Calculated properties

Ru(cyclo[C(C(CH3)2)CHCHC(CH3)CHCH])(chd) adsorbed on Ru(0001), chd: 1,3-cyclohexadiene by rev-vdW-DF2 (remark: a bond is so stretched that an adsorbate may be little more than its pieces; some starts fell apart, so it may be short-lived) -> shortest bond from adsorbate Ru to surface Ru 2.52 Å, shortest bond from adsorbate C to surface Ru 2.14 Å, longest C-C bond length within the adsorbate 1.53 Å, Ru-H bond length within the adsorbate 1.88 Å, C-H bond length within the adsorbate 1.16 Å, longest Ru-C bond length within the adsorbate 2.21 Å